compound; symmetry; method; net spin moment [μ_B/atom]
BiZnAlSe4; P4/nnc, #126; r2SCAN+rVV10; 0.00